* BaScP (P4/nmm): HSE (remark: doubtful: it includes the strain energy of another functional's geometry) ΔHf -1.07 eV per atom
* CdZn7SeTe7 (Pm): r²SCAN lattice parameter a 7.485 angstrom, lattice parameter b 4.320 angstrom, unit-cell edge length c 14.37 angstrom